{"formula": "Pb₄SSe₃", "sg": "Imma", "xc": "GGA-PBEsol", "energy difference ΔE with respect to the P4/mmm ordered configuration [meV atom⁻¹]": -0.797}